DFT results

Crystal  System  Method  Remark  Result
clean W(110) surface  one impact of a neutral 15 eV Ar atom, incident along the normal, aimed at a point 0.1 Å from the middle of the widest gap between the top atoms, on a line that passes 1.57 Å from W at the top and 1.73 Å from W at the top, slab at 0 K  r2SCAN molecular dynamics  one trajectory, not a mean  final kinetic energy E$_{k}$ of the atoms left behind after a 174 fs simulation 3.00 eV; ΔPE at the last time step (174 fs) 4.96 eV; energy extracted by the damping forces emulating the rest of the solid over the whole 174 fs run 0.26 eV
clean Pt(111) surface  one impact of a neutral 4 eV Xe atom, incident at 45° from the normal, on a line that passes 0.97 Å from Pt at the top and 1.34 Å from Pt at the top, slab at 0 K  r2SCAN molecular dynamics  one trajectory, not a mean  final kinetic energy E$_{k}$ of the atoms left behind after a 455 fs simulation 0.44 eV; ΔPE at the last time step (455 fs) 0.70 eV; energy extracted by the damping forces emulating the rest of the solid over the whole 455 fs run 0.33 eV
bare (-111)-oriented monoclinic HfO$_{2}$ surface  one impact of a neutral 5 eV H atom, incident along the normal, aimed at a point 0.1 Å from the highest Hf atom, on a line that passes 1.69 Å from O at the top and 0.10 Å from Hf 0.9 Å below the top, slab at 0 K  r2SCAN molecular dynamics  the error in the total energy is over a tenth of the energy lost; one trajectory, not a mean  final kinetic energy E$_{k}$ of the atoms left behind after a 79 fs simulation 0.05 eV; ΔPE at the last time step (79 fs) 0.11 eV; energy extracted by the damping forces emulating the rest of the solid over the whole 79 fs run 0.00 eV
rearranged form of amorphous SiO2 with F  one impact of a neutral 25 eV Ar atom, incident along the normal, aimed at a point 0.1 Å from the middle of the widest gap between the top atoms, on a line that passes 1.84 Å from F 0.5 Å below the top and 1.56 Å from O 1.2 Å below the top, slab at 0 K  r2SCAN molecular dynamics  the total energy wasn't well conserved; one trajectory, not a mean; a learned potential made the glass  final kinetic energy E$_{k}$ of the atoms left behind after a 554 fs simulation 4.15 eV; ΔPE at the last time step (554 fs) 8.38 eV; energy extracted by the damping forces emulating the rest of the solid over the whole 554 fs run 13.15 eV
graphite(0001)  one impact of a neutral 14 eV Ar atom, incident at 60° from the normal, on a line that passes 1.79 Å from C at the top and 1.37 Å from C at the top, slab at 0 K  r2SCAN molecular dynamics  one trajectory, not a mean  final kinetic energy E$_{k}$ of the atoms left behind after a 197 fs simulation 2.15 eV; ΔPE at the last time step (197 fs) 1.57 eV; energy extracted by the damping forces emulating the rest of the solid over the whole 197 fs run 0.94 eV